## rupture of the B–O bond of B(OH)F-OSi(OH)₃ (a molecular model of borosilicate glass) by the OH⁻ anion in water, extra explicit waters: 3, etchant: 1 M, mechanism: associative
DLPNO-CCSD(T)/CBS//B3LYP-D4 plus ωB97M-V/SMD solvation results
remark: this method missed its lab check
activation free energy at 25 °C (largest rise from the reactants or any earlier minimum): 67.2 kJ mol⁻¹
base-10 logarithm of the per-bond Eyring rate in s⁻¹ at 25 °C and an etchant concentration of 1 mol L⁻¹: 1.0

## bare RuAl(110) surface, Cl atom (in ClSi; bonded to Si) of reacted SiH2Cl2 (split into ClSi (on Ru), 2 × H (on Ru) and Cl (on Al and Ru)), adsorption density 1.00 nm⁻²
r²SCAN ΔSCF on r²SCAN+rVV10 geometries results
remark: not checked against measurements; other products may be lower
ΔBE(Cl 2p3/2) vs. Cl bonded to Si in SiH₂Cl₂(g) (adsorbate-free surface work function Φ added): -2.55 eV
initial-state part of BE(Cl 2p3/2) + Φ(adsorbate-free surface) − BE(2p3/2 of Si-bonded Cl in SiH₂Cl₂ gas): 0.11 eV
screening term in ΔEB(Cl 2p3/2) relative to Si-bound Cl in SiH₂Cl₂(g), with the adsorbate-free work function φ added to the Fermi-referenced EB: -2.66 eV

## fluorinated monoclinic HfO2(-111), with 18.3 F per nm², one impact of a neutral 50 eV Ar atom, incident along the normal, on a line that passes 1.14 Å from F 1.0 Å above the top and 1.30 Å from Hf 0.5 Å below the top, slab at 0 K, depths below the host's highest atom, negative above it
r²SCAN molecular dynamics results
remark: one trajectory, not a mean
E_kin of the slab at 27.4 fs: 8.73 eV
E_kin of the slab at 28.3 fs: 9.35 eV
E_kin of the slab at 45.5 fs: 19.54 eV
E_kin of the slab at 114.2 fs: 18.11 eV
E_kin of the slab at 239.1 fs: 13.91 eV
E_kin of the slab at 323.1 fs: 14.53 eV

## θ-CuGa2 [P4/mmm], r2SCAN structure
LAK results
ballistic conductance per unit area across the (001) plane: 0.563 ×10¹⁵ S/m²
ballistic conductance per unit area across the (100) plane: 0.757 ×10¹⁵ S/m²
ballistic conductance per unit area across the (110) plane: 0.787 ×10¹⁵ S/m²
ballistic conductance per unit area across the (101) plane: 0.724 ×10¹⁵ S/m²
ballistic conductance per unit area across the (111) plane: 0.775 ×10¹⁵ S/m²

## amorphous Ga-Zn-O with Ga:Zn = 5:1, Ga atom (neighbours O at 1.84, 1.84 and 1.85 Å; H at 1.57 Å; nearest metal Ga at 3.08 Å; 1.57 Å from the defect) at interstitial H (charge -1; as H on metal; nearest metals Ga at 1.6 Å, Ga at 2.1 Å, Ga at 3.0 Å, Ga at 3.1 Å and Zn at 3.3 Å)
r²SCAN ΔSCF results
remark: not checked against measurements; a learned potential made the glass; usually not the lowest form at this charge; includes a lasting rearrangement of the glass; without the cell's charged background, about 0.2 eV higher per unit of positive charge
core-electron binding energy shift ΔCEBE of Ga 2p from the Ga mean in the defect-free film: 0.18 eV

## N_O in a-InGaZnO₄, oxygen site, original nearest neighbors: Ga 1.82 Å, Zn 2.01 Å, In 2.11 Å
DFT (r2SCAN) results
remark: a learned potential made the glass; not checked against measurements, and a related check on crystals missed; the RPA puts such levels lower in energy; one site in one model
(+1/-1) transition level below the conduction band: 0.78 eV

## amorphous HfO₂ film with TiN(001) top and bottom electrodes and 5.2 × 10¹⁴ cm⁻² of extra oxygen, O atom (bonded to 1 Si at 1.66 Å and 2 Hf at 2.23 to 2.27 Å; bonded to the added Si; 2.0 Å into the amorphous HfO2 from the electrode's outer plane) at Si on Ti's site (0.9 Å outside the electrode's outer plane) in a stack
PBEsol ΔSCF on r²SCAN geometries results
remark: atoms' shifts narrowly missed their lab check; one small model of the interface; the stack has a lower, rebuilt form; includes a wider rearrangement of the stack; atoms move off their sites
O 1s binding energy shift with respect to the same atom without the defect: 1.10 eV
O 1s initial-state shift referenced to the same atom without the defect: 0.19 eV
final-state contribution to the O 1s core-level shift relative to the same atom without the defect: 0.91 eV

## otherwise H-covered Si(110), reaction SiH2Cl2(g) → SiH2Cl* + Cl* (dissociative adsorption) at two bonded surface atoms (bare Ge and bare Ge), 1.25 nm² cell
r²SCAN+rVV10 results
remark: not checked against measurements
binding energy before reaction (negative if bound): -0.37 eV
overall reaction energy, from the separated reactants to the product: -1.63 eV

## amorphous In-Zn-O with In:Zn = 5:1, O atom (bonded to 3 In and 1 Zn; 3.19 Å from the defect) at interstitial H (charge -1; as a hydroxyl; nearest metals Zn at 2.1 Å, In at 2.5 Å, In at 2.5 Å, In at 2.6 Å and In at 3.2 Å)
DFT (r2SCAN) results
remark: not checked against measurements; a learned potential made the glass; it may ionize in a larger cell; metals trap two of the electrons, and in HSE06 such forms are almost never as stable as charge +1; without the cell's charged background, about 0.2 eV higher per unit of positive charge; with the core hole its sign may differ
initial-state contribution to the O 1s binding energy shift from the average over O atoms in the defect-free film: 0.51 eV
initial-state O 1s core-level binding energy shift relative to the same atom in the defect-free structure: 0.14 eV

## Ti₅Al₂C₃ MAX phase, relaxed using the r2SCAN functional
HSE06 + Boltzmann transport with a constant relaxation time results
remark: the same calculation in r2SCAN missed its lab check on Hall coefficients for a constant mean free path; so anisotropic that a polycrystal's value can lie far from the mean
normal Hall coefficient at 295 K (low field along a, negative for n-type conduction): -6.18 ×10⁻¹⁰ m³/C
normal Hall coefficient at 295 K in a weak magnetic field parallel to c (negative for n-type conduction): 1.91 ×10⁻¹⁰ m³/C
ordinary ⟨RH⟩ (295 K, B → 0, orientation average): -3.48 ×10⁻¹⁰ m³/C

## dissociation of cyclo[CH₂CH₂CH₂CH₂CH]* into cyclo[CH₂CH₂CH₂CHCH]* and H* on the Si-terminated IrSi(011) surface (axes b < a < c)
rev-vdW-DF2 results
remark: this method missed its lab check
forward activation barrier from the adsorbed reactant: 0.97 eV

## gaseous HfOF, name: fluorooxohafnium
binary-encounter-Bethe (BEB) theory on Hartree-Fock orbitals with an ωB97M-V threshold results
remark: not checked against measurements; Hartree-Fock's electronic state may differ from DFT's
Maxwellian-averaged ionization rate coefficient at an electron temperature of 2 eV: 4.2e-16 m³/s
Maxwellian-averaged ionization rate coefficient at an electron temperature of 3 eV: 2.3e-15 m³/s
Maxwellian-averaged ionization rate coefficient at an electron temperature of 5 eV: 1.2e-14 m³/s
Maxwellian-averaged ionization rate coefficient at an electron temperature of 10 eV: 5e-14 m³/s

## wurtzite AlN with Gd on 33.3% of the cation sites, stress-free, one quasi-random Al32Gd16N48 cell
DFT-PBEsol results
remark: the same calculation in r2SCAN+rVV10 missed its lab check
electronic dielectric constant in the basal plane: 5.95
εzz^∞ (z ∥ c): 6.01

## H loss from cyclo[C(CH₂CH₃)(O)CHCHCHCHCH]* to the surface, giving cyclo[C(CH₂CH₃)(O)CCHCHCHCH]* + H*, on Mo(321)
optB88-vdW//rev-vdW-DF2 results
remark: not checked against measurements
energy change of the surface reaction, each species adsorbed on its own: -0.26 eV

## indium nitride (InN) [P6₃mc, no. 186], (112̄0) prismatic stacking fault, one half-crystal displaced by 1/2[11̄01] relative to the other
HSE06 on r²SCAN geometries results
remark: not checked against measurements
planar fault energy: 646 mJ/m²

## zinc oxide (ZnO) [P6₃mc, no. 186], substitutional Be on the Zn site at the (112̄0) prismatic stacking fault, fault vector 1/2[11̄01], defect charge q = 0
DFT (r2SCAN) results
remark: not checked against measurements
E_seg at the site nearest the fault plane, negative for binding: 0.063 eV
minimum segregation energy among sites near the fault, negative if attractive: -0.094 eV

## (2×1)-reconstructed Si(100) carrying one H on every dimer atom, etch step H2O2(g) → H2O (near the surface, with no covalent bond to it) + O (on the site's own Si and its neighbour Ge), with the surface's Si-Ge (the named bond) parted (the first reaction of H2O2 near the Si-Ge dimer bond of (*Ge)2(*GeH)SiH; Ge in place of three of the site's Si neighbours), simulation cell with a 1.18 nm² cross-section parallel to the surface
HSE06-D3(BJ)//r²SCAN+rVV10 results
remark: r2SCAN+rVV10 missed its lab check on barriers; another bond may react more easily
reaction barrier with respect to the adsorbed reactant: 1.05 eV
ΔETS (relative to the separated reactants): 0.84 eV
Eb,rev: 5.42 eV
effective activation energy Ea,eff (largest uphill climb from any state to a later one): 1.05 eV

## reaction Ru(dmbd)(CO)3* → Ru(dmbd)(CO)2* + CO* on Ru(0001) precovered with 5.0 O per nm², 1.59 nm² cell, dmbd: 2,3-dimethylbutadiene
harmonic transition-state theory on r²SCAN+rVV10//rev-vdW-DF2 results
remark: the same calculation in rev-vdW-DF2 missed its lab check on clean surfaces' barriers; may be too fast, as any rise to the separated fragments isn't counted
log10(k1/s⁻¹), forward step, T = 200 °C: 12.0
log10(k1/s⁻¹), forward step, T = 300 °C: 12.1
log10(k1/s⁻¹), forward step, T = 400 °C: 12.3
log10(sr) at 300 °C, with sr the reactive sticking coefficient without blocking by the layer: 0.0

## free-standing (100) film of 2 cation layers cut from body-centred tetragonal (P42/mnm) AlN, clean slab, indexed to a 5.3 × 5.3 × 3.1 Å bulk cell
r²SCAN+rVV10 results
remark: this method missed its lab check; the film left that phase as it relaxed, and what it became depends on the search
relative change in interlayer spacing from the bulk value for cation layers 1 and 2 (layer 1 at the surface, mean of the two faces): -21.8 %

## pentamolybdenum trisilicide (Mo₅Si₃) [I4/mcm, no. 140], nitrogen displaced off-center from the molybdenum lattice site, Mo at the 16k position
DFT (r2SCAN) results
remark: another form has nearly the same energy
ΔV_rel, 192-site supercell: 0.0 Å3
minimum interatomic distance between the defect atom and Si: 1.93 angstrom
displacement of the N defect atom from its site center: 1.19 angstrom
Bader net charge of the nitrogen atom forming the defect: -1.51 e

## layer of F adatoms on tetragonal MoSi₂(110) with Mo/Si termination, 1.25 nm² of surface per periodic cell
rev-vdW-DF2 results
surface work function at 8.0 adsorbates/nm²: 6.17 eV
Bader net charge per adsorbed species (mean) at 8.0/nm²: -0.82 e
surface work function at 15.2 adsorbates/nm²: 7.37 eV
Bader net charge per adsorbed species (mean) at 15.2/nm²: -0.75 e

## non-crystalline SiO₂ with 4.1 surface OH groups per square nanometer, reaction O-H* + HfCp(NMe2)3 → O-Hf(C5H5)(NMe2)2* + HNMe2 (HfCp(NMe2)3 = (cyclopentadienyl)tris(dimethylamido)hafnium) at a full inhibitor layer of acetic acid (bound by AcOH + OH* → C2H3O2* + H2O; 3.4 per nm²), less one molecule per cell,, at a gas pressure of 10 Pa, in a 1.45 nm² simulation cell
transition-state theory on HSE06-D3(BJ)//r²SCAN+rVV10 results
remark: not checked against measurements; from a constrained structure, not a true saddle; one patch of a glass that a learned potential made; the slab has a lower form; with estimated vibrations
common logarithm of the net per-site reaction rate in s⁻¹ at 150 °C, competition from other reactions ignored: -3.2
common logarithm of the net per-site reaction rate in s⁻¹ at 250 °C, competition from other reactions ignored: -3.6
common logarithm of the net per-site reaction rate in s⁻¹ at 350 °C, competition from other reactions ignored: -3.8

## hydroxylated ZrO₂(1̄11) in the monoclinic phase, with 4.5 bridging OH/nm², reaction [C4H9S]* + MoCl5 → Cl* + [C4H9S]MoCl4 at a full inhibitor layer of butanethiol (bound by BuSH + OH* → C4H9S* + H2O; 3.0 per nm²), less one molecule per cell,, at a gas pressure of 10 Pa, in a 1.33 nm² simulation cell
transition-state theory on rev-vdW-DF2//r²SCAN+rVV10 results
remark: not checked against measurements; no saddle was found; the products lie above the transition state; with estimated vibrations
log10 of the reactive sticking coefficient at 400 °C: 0.0

## arsenic triselenide (As₂Se₃) [C2/m, no. 12], point defect Cuᵢ
r²SCAN+rVV10 with HSE06 band edges results
remark: a lower state may be missing; this method missed its lab check
highest thermodynamically stable charge state: 1 e
q_min (lowest stable charge state): -1 e

## W [Im-3m], in tension along [100], other stresses relaxed
DFT (r2SCAN) results
remark: this method missed its lab check
tensile σ_ideal (first true-stress peak): 32.5 GPa
σ_ideal/E: 0.071

## Sn_Al defect 2.7 Å beneath the Al-terminated (110) surface of γ-TiAl, orientation given in four-atom-cell notation
rev-vdW-DF2 results
remark: this method missed its lab check on pure metals
impurity formation energy E_form for Sn in place of Al, relative to the elemental solids α-Sn and Al: 0.26 eV
ΔE_seg (this site minus the equivalent site at 5.5 Å depth): 0.01 eV

## P_Si in NbSi₂(101̄2) (Si-terminated, top-plane site)
BEEF-vdW on rescaled rev-vdW-DF2 geometries results
remark: the same calculation in rev-vdW-DF2 missed its lab check on pure metals
energy change on replacing one silicon atom with phosphorus drawn from gaseous PH₃ less 3/2 H₂, the removed atom going to solid silicon: -1.09 eV
ΔE_seg (this site minus the equivalent site at 4.1 Å depth): -0.76 eV

## thermal ALD of RuSi on Ru/Si-terminated CsCl-type RuSi(110) from RuCp2, then Si2H6, doses: 10 Pa for 2 s then 100 Pa for 10 s, with 5 s purges
a mean-field microkinetic model on rev-vdW-DF2 (worse than guessing on published processes) results
remark: this model missed its lab check; growth from the precursor alone may be false; the model has no sink for the precursor's carbon, so any that stays limits growth; no growth of RuSi, with solid C favoured; that may be false, as this functional puts deposition too far uphill
net growth per cycle (GPC) of Ru at 200 °C: 0.00 atoms/nm²
net growth per cycle (GPC) of Si at 200 °C: 0.00 atoms/nm²
net growth per cycle (GPC) of Ru at 400 °C: 0.073 atoms/nm²
net growth per cycle (GPC) of Si at 400 °C: 0.11 atoms/nm²

## gaseous SnF(NH2), name: amidofluorotin
ωB97X-D3(BJ) results
Hirshfeld atomic charge of Sn: 0.49 e
Hirshfeld atomic charge of F: -0.34 e
q_Hirshfeld(NH2 ligand): -0.15 e

## gas-phase reaction NbH3Cp2 → NbH2(cyclo[CCHCHCHCH])Cp + H2
rev-vdW-DF2//PBE0-D3(BJ) results
remark: not checked against measurements
reaction enthalpy ΔrH at T = 298 K: 235.2 kJ mol⁻¹

## beta-silicon nitride, Si_N-V_N complex, net charge -3, electron spin 1/2, host N sites with 3 bonds to Si averaging 1.74 Å and 3 averaging 1.74 Å, symmetry close to C1
r²SCAN on HSE06 geometries results
total spin population on the N atoms: 0.28 electrons
total spin population on the Si atoms: 0.72 electrons

## a 4-atom Bi cluster on bare α-Al2O3(0001), unreacted with the surface
rev-vdW-DF2 results
remark: the same calculation in r2SCAN+rVV10 missed its lab check; the flat form isn't level
energy of the heaped or upright form less the flat-lying form: -0.49 eV